Computed values

a (1 1 0)-oriented Ca₂YZn₃ surface (P4/mmm, #123) (film thickness 5.0 Å) was studied in HSE, where its electronic DOS in a window of about ±0.2 eV centered on the Fermi energy equals 0.559 states/eV per atom. Within HSE, the (010) surface of Ni2MoGe3 (Pmc21) (8.8 Å film) (remark: doubtful: it includes the strain energy of another functional's geometry) is found to have a surface energy γ of 2.53 J m-2. Within MS-B86bl, the point defect As_Se (next to 3 W) in W₃ReSe₄Te₄ (Imm2, #44) (25% As doping) is found to have an electronic DOS in a window of about ±0.4 eV centered on the Fermi energy of 0.418 states/eV per atom. KReCl₅F (I4mm, #107) was studied in r²SCAN, where its density equals 2.348 g cm⁻³, its average nearest-neighbor distance equals 2.240 Å, its lattice constant a equals 7.094 Å, its lattice parameter c equals 11.85 Å, its nearest-neighbor distance averaged over F atoms equals 1.945 Å and its nearest-neighbor distance averaged over Cl atoms equals 2.308 Å. Within r²SCAN, the point defect Pb_Pt in L11 PtCu (R-3m, #166) (1/16 substitution) is found to have a substitution energy of 1.53 eV. Y₂ScN₃ (P-3m1, #164) was studied in GGA-PBEsol (remark: without LO-TO splitting), where its highest optical phonon frequency at Γ equals 586 cm-1. Within GGA-PBEsol, a (10-10)-oriented YAuO₂ surface (R-3m, #166) (film thickness 10.2 Å) is found to have a work function Φ of 4.52 eV. Within HSE, PdIn₂ (Fddd, #70) is found to have an electronic DOS in a window of about ±0.4 eV centered on the Fermi energy of 0.293 states/eV per atom. The point defect Au_Pd (next to 8 Pd and 4 W) in WPd₇ (I4/mmm, #139) (1/28 substitution) was studied in r2SCAN+SOC, where its electronic DOS in a window of about ±0.4 eV centered on the Fermi energy equals 0.769 states/eV per atom. a (0 1 0)-oriented SrAgVTe₃ surface (P2₁/m, #11) (film thickness 4.2 Å) was studied in HSE (remark: doubtful), where its electron affinity χ equals 4.32 eV. Within PET-OMat-S (machine-learned potential), TaIr₂ (I4₁/amd, #141) (remark: without LO-TO splitting) is found to have a highest optical phonon frequency at Γ of 196 cm-1. Pb₂GeTe₂Se (C2/c, #15) was studied in r²SCAN, where its electron band mass equals 0.14 m_0. Within mBEEF, In₅Ga₃P₈ (Cm, #8) is found to have a theoretical largest gap near E_F of 1.111 eV and a theoretical E_LUMO − E_HOMO of 1.111 eV. NiCu₄Al₂ (Cm, #8) was studied in GGA-PBEsol, where its elastic-constant Debye temperature T_D equals 376.4 K. Within GGA-PBEsol, a neutral Cr vacancy in HfMoCr4 (F-43m) (24-atom cell, from the pure elements) is found to have a formation enthalpy of 2.59 eV. Within HSE, a (1 0 1)-oriented Zr₅VRu₄ surface (P4/mmm, #123) (film thickness 12.7 Å) (remark: doubtful: it includes the strain energy of another functional's geometry) is found to have a surface energy γ of 2.02 J m-2. The neutral point defect V_As (site 2 of 2) in Ga₆AlP₅As₂ (Cm, #8) (42-atom supercell, referenced to the pure elements) was studied in r²SCAN, where its formation enthalpy equals 3.78 eV. Ga₄TeS₃ (Cm, #8) was studied in HSE06+D3(BJ), where its theoretical largest gap near E_F equals 1.914 eV and its theoretical E_LUMO − E_HOMO equals 1.914 eV. An atomically thin sheet of ScSbSeTe₂ (C2/m, #12) (thickness 1 layer) was studied in rVV10, where its enthalpy of formation equals -0.71 eV atom⁻¹. Within GGA-PBEsol, the point defect F_Cl in K₃YCl₆ (R-3, #148) (1/18 substitution) is found to have a substitution energy of -1.91 eV. Within r²SCAN, an atomically thin sheet of Nb₂Sn₃S₇Se₃ (Cm, #8) (thickness 1 layer) is found to have an ionisation energy of 5.72 eV. Within GGA-PBEsol, a (1 0 0)-oriented Ti₂PtNi₂ surface (P4/mbm, #127) (film thickness 13.4 Å) is found to have a theoretical band-gap energy of 0.00 eV. Within r²SCAN, a (0 1 0)-oriented BaPt₂InSn surface (P2₁/m, #11) (film thickness 9.3 Å) is found to have a surface energy γ of 0.79 J m-2. a (10-10)-oriented Zr₃PtPd₂Zn₃ surface (P-62m, #189) (film thickness 18.5 Å) was studied in r²SCAN, where its electronic DOS in a window of about ±0.2 eV centered on the Fermi energy equals 0.694 states/eV per atom. Li3AcAsP (C2/m) was studied in HISS, where its hole effective mass (harmonic mean over directions) equals 0.370 m_0, its Hill-averaged shear modulus G_H equals 42.24 GPa, its VRH Young's modulus equals 101.0 GPa, its highest phonon frequency at q = 0 for the cell used in the calculation equals 424.5 cm-1, its ν_VRH equals 0.195 and its aggregate compressional wave velocity V_P equals 4.730 km/s. CaY5Ru4 (P4/mmm) was studied in MACE-MPA-0 (machine-learned potential), where its compression modulus equals 67 GPa. Within HSE, the point defect Mo_Zn in Zn₂SiO₄ (zinc silicate) (I-42d, #122) (1/16 substitution) (remark: doubtful: two programs disagree under PBEsol) is found to have a largest single-site spin moment (m_max) of 2.417 Bohr magnetons. Within BLYP, a (1 1 0)-oriented Nb₂WCrC₂ surface (P4mm, #99) (film thickness 6.7 Å) is found to have a work function Φ of 3.77 eV. Within r²SCAN, Mn4VFeGe2N2 (I422) (remark: doubtful) is found to have a magnetization M of 1.30 Bohr magnetons per atom. The point defect Se_Te in Cd₂Zn₂S₃Te (R3m, #160) (1/4 substitution) was studied in r²SCAN, where its lattice constant a equals 4.057 Å, its lattice parameter c equals 40.64 Å, its ⟨d_NN⟩ (dopant site, 4-fold coordination) equals 2.616 Å and its change in average atomic volume equals -1.414 %. Within HSE, the point defect Bi_Te in a sheet of Ga₂S₂Te (1/12 substitution) (remark: doubtful) is found to have a work function Φ of 5.31 eV. Within GGA-PBEsol, ScMnRh₂ (Fm-3m, #225) is found to have a compression modulus of 173 GPa.